DFT results

1. WVS3Se [P3m1], neutral selenium self-interstitial (Se_i), 36 atoms per supercell, pure elements as reference: GAM (remark: doubtful: it includes the strain energy of another functional's geometry) E_form 2.59 eV
2. YbAl2Ge2 [P-3m1], neutral aluminum antisite on the ytterbium site (Al_Yb), 30 atoms per supercell, pure elements as reference: DFT-HSE06 (remark: doubtful: it includes the strain energy of another functional's geometry) E_form 3.07 eV
3. Ga3Al3PAs5 [P1], neutral phosphorus antisite on the aluminum site (P_Al) (site 2 of 3), 24 atoms per supercell, pure elements as reference: PET-OMat-S (machine-learned potential) E_form 2.48 eV
4. Sc4Ag2CuAl [R-3m], neutral copper antisite on the aluminum site (Cu_Al), 32 atoms per supercell, pure elements as reference: WC (remark: doubtful: it includes the strain energy of another functional's geometry) E_form 0.76 eV
5. Ca2Au4AgGa3 [P-4m2], neutral gallium self-interstitial (Ga_i), 30 atoms per supercell, pure elements as reference: DFT-HSE06 (remark: doubtful: it includes the strain energy of another functional's geometry) E_form 0.86 eV
6. In2GaP3 [Cm], neutral gallium vacancy defect (Vac_Ga) (site 1 of 2), 36 atoms per supercell, pure elements as reference: DFT-r2SCAN E_form 4.64 eV
7. Sn3GeO8 [Cm], neutral tin vacancy defect (Vac_Sn) (site 1 of 3), 36 atoms per supercell, pure elements as reference: r²SCAN+D3(BJ) (remark: doubtful: it includes the strain energy of another functional's geometry) E_form 12.21 eV
8. Sc6IrSb2 [P31m], neutral scandium vacancy defect (Vac_Sc) (12-fold site), 27 atoms per supercell, pure elements as reference: rMS-RPBEl (remark: doubtful: it includes the strain energy of another functional's geometry) E_form 1.94 eV
9. Ni6AlTe2 [Cm], neutral nickel antisite on the tellurium site (Ni_Te) (5-fold site), 36 atoms per supercell, pure elements as reference: MACE-MPA-0 (machine-learned potential) E_form 2.85 eV
10. Hf3ZrPd2 [P4mm], neutral zirconium antisite on the hafnium site (Zr_Hf) (next to 5 Hf, 4 Pd and 4 Zr), 24 atoms per supercell, pure elements as reference: DFT-r2SCAN E_form 0.06 eV
11. Nb3C2 [R-3c], neutral Nb vacancy, 40-atom cell, C-rich: DFT-r2SCAN E_form 3.53 eV
12. B2 ScIr [Pm-3m], neutral iridium vacancy defect (Vac_Ir), Ir-rich case, periodic cell with 32 atoms: DFT (LDA) (remark: doubtful: it includes the strain energy of another functional's geometry) E_form 2.13 eV
13. AgNiSO4F [P-1], neutral nickel vacancy defect (Vac_Ni) (site 1 of 2), 32 atoms per supercell, pure elements as reference: DFT-r2SCAN E_form 4.15 eV
14. ZrSnS3Se [Cm], neutral sulfur vacancy defect (Vac_S) (site 3 of 3), 36 atoms per supercell, pure elements as reference: HSE06+D3(BJ) (remark: doubtful: it includes the strain energy of another functional's geometry) E_form 1.97 eV
15. Zr6FeSi2 [P31m], neutral silicon vacancy defect (Vac_Si), 27 atoms per supercell, pure elements as reference: optPBE-vdW (remark: doubtful: it includes the strain energy of another functional's geometry) E_form 3.34 eV
16. In9SnBi2 [P4/mmm], neutral In-on-Bi antisite, 24-atom cell, from the pure elements: PET-OMAD-S (machine-learned potential) E_form 0.08 eV
17. In6NAs5 [Cm], neutral arsenic vacancy defect (Vac_As) (site 2 of 3), 36 atoms per supercell, pure elements as reference: DFT-HSE06 (remark: doubtful: it includes the strain energy of another functional's geometry) E_form 2.30 eV
18. Nb4SnC2S [P-6m2], neutral carbon antisite on the sulfur site (C_S), 32 atoms per supercell, pure elements as reference: r²SCAN+rVV10 E_form 2.11 eV
19. Na4LiI5 [R-3m], neutral iodine vacancy defect (Vac_I) (site 3 of 3), 30 atoms per supercell, pure elements as reference: DFT-PBEsol E_form 3.67 eV
20. Ba3MnSn2O9 [P-3m1], neutral tin vacancy defect (Vac_Sn), 30 atoms per supercell, pure elements as reference: r²SCAN+rVV10 E_form 9.55 eV
21. Ti5TaIr2 [P-4m2], neutral iridium antisite on the titanium site (Ir_Ti) (site 1 of 2), 32 atoms per supercell, pure elements as reference: DFT-r2SCAN E_form -1.20 eV
22. Pd6CuGa [P4/mmm], neutral copper antisite on the palladium site (Cu_Pd) (site 1 of 2), 32 atoms per supercell, pure elements as reference: MACE-MPA-0 (machine-learned potential) E_form -0.10 eV
23. Au2Cu3Zn3 [Pmmm], neutral gold vacancy defect (Vac_Au), 32 atoms per supercell, pure elements as reference: SevenNet-l3i5 (machine-learned potential) E_form 0.97 eV
24. CoNi5S8 [I-4m2], neutral nickel vacancy defect (Vac_Ni) (4-fold site), 28 atoms per supercell, pure elements as reference: DFT-HSE06 (remark: doubtful: it includes the strain energy of another functional's geometry) E_form 1.33 eV
25. LaPtCu4 [F-43m], neutral platinum vacancy defect (Vac_Pt), 24 atoms per supercell, pure elements as reference: optB88-vdW (remark: doubtful: it includes the strain energy of another functional's geometry) E_form 1.95 eV
26. Mg2Pt5Au [Pbam], neutral platinum vacancy defect (Vac_Pt) (site 2 of 3), 32 atoms per supercell, pure elements as reference: DFT-HSE06 (remark: doubtful: it includes the strain energy of another functional's geometry) E_form 1.74 eV
27. BaZn2Bi2 [I4/mmm], neutral barium vacancy defect (Vac_Ba), 25 atoms per supercell, pure elements as reference: SevenNet-0 (machine-learned potential) E_form 2.58 eV
28. Sn2SSe2Te [C2/m], neutral Se interstitial, 24-atom cell, from the pure elements: SevenNet-0+D3(BJ) (machine-learned potential) E_form 0.33 eV
29. TaFeCo4 [F-43m], neutral iron antisite on the cobalt site (Fe_Co), 24 atoms per supercell, pure elements as reference: DFT-PBEsol E_form -0.07 eV
30. LiFeO3 [R-3], neutral lithium vacancy defect (Vac_Li), 40 atoms per supercell, pure elements as reference: DFT-PBEsol E_form 4.83 eV
31. Y3ScO6 [Cmc2_1], neutral scandium antisite on the yttrium site (Sc_Y) (6-fold site), 40 atoms per supercell, pure elements as reference: DFT-HSE06 (remark: doubtful: it includes the strain energy of another functional's geometry) E_form 0.31 eV
32. MnNi14Sn [P4/mmm], neutral nickel vacancy defect (Vac_Ni) (site 5 of 5), 32 atoms per supercell, pure elements as reference: DFT-r2SCAN (remark: doubtful) E_form 1.32 eV